Calculated properties

Task: estimate the r²SCAN result for YSc$_2$S$_3$ [P$\bar{3}$m1] (-1% uniaxial strain along [11-20]).
Answer: unit cell dimension a 3.759 Å, cell length c 9.268 Å, density 4.051 g cm⁻³, average nearest-neighbor distance 2.635 Å, shortest S nearest-neighbour distance 2.612 Å and d$_{max}$ from S to its first coordination shell 2.741 Å